DFT results

Task: estimate the r2SCAN+rVV10 result for substitutional Na on the Ba site at the 180° domain wall lying in the (100) plane of tetragonal BaTiO3 (a, b lattice-matched to SrTiO3, defect charge -1 e, position (0, 0, 0) in fractions of the non-polar parent unit cell, 1 defect/65 Å² of domain wall).
Answer: smallest Na bond length, most stable domain-wall configuration 2.57 Å, QTAIM (Bader) net charge of Na at its lowest-energy position at the domain wall 0.90 e, d_min(Na) in the preferred domain 2.56 Å and Bader charge of Na in its preferred domain 0.90 e